First-principles data

Formula, System, Theory, Shortest N–Ir interatomic distance [angstrom], Bader partial charge on the N solute [e], "Grain boundary expansion relative to the clean boundary, measured along the boundary normal [angstrom]"
N segregated at the fcc Ir Σ5 (210)[001] symmetric tilt GB, "interstitial site, solute coverage 1.21 atoms/nm²", r2SCAN, 1.96, -0.90, 0.04